r2SCAN+rVV10 predicts that a freestanding MoS<sub>2</sub> monolayer with adsorbed MoF<sub>6</sub> (coverage 0.72 × 10¹⁴ cm⁻², molecular state) (remark: the gap nearly closes, so it's sensitive to the cell and method) has a shortest nonbonded distance from adsorbate F to surface S of 3.23 Å and a largest change in Mo-F bond length on adsorption of 0.007 Å.